First-principles data

[r2SCAN+rVV10 on rescaled PBEsol geometries] hexagonal Co (P63/mmc), (4-1-30) facet, vicinal, unreconstructed, terrace plane: (10-10), terrace termination: short d12, edge termination: lowest PBEsol energy, min. CN: 7 (Co) (remark: not checked against measurements): vacuum work function = 4.65 eV [measured: Co (phase not stated): work function = 5 eV (typical literature value)]